DFT results

Within DFT (r2SCAN), tetragonal Br2Sr (space group P4_2/mnm) is found to have a density of 3.48 g/cm³, an energy above competing phases of 29 meV/atom and a cohesive energy of 3.88 eV/atom. In experiments on Br2Sr (P4/n), the density is 4.21 g/cm³ and the cohesive energy is 271.8 kcal/mol (298 K). tetragonal BiIrO5Y (space group P4/nmm) was studied in r2SCAN+rVV10, where its formation energy equals -1.82 eV/atom. Within r2SCAN+DMFT at 600 K, orthorhombic Fe2MnN3 (space group Imm2) (double counting: following, bands: r2scan, kelvin: 600) is found to have a magnetic ions' share of the states at the poorer edge of the gap by DMFT, taken as 0 if there is no gap or a wide band sets it of 0.00 %. Within DFT (r2SCAN), cubic HNi3Sc (space group Pm-3m) is found to have a volume of 10.2 Å³/atom. trigonal Ba4LiMnO12TeW (space group P-3m1) was studied in r2SCAN+U, where its bulk modulus equals 93 GPa. Within DFT (r2SCAN), tetragonal Sc2Si (space group P4/nmm) is found to have a formation energy of -0.65 eV/atom. Within DFT (r2SCAN), tetragonal La2Mg3N4 (space group I4/mmm) is found to have a volume of 17.5 Å³/atom. monoclinic CaSbSi2 (space group P2/c) was studied in DFT (r2SCAN), where its density equals 3.57 g/cm³, its energy above competing phases equals 133 meV/atom, its cohesive energy equals 3.91 eV/atom and its states at Fermi level equals 0.24 per eV per atom.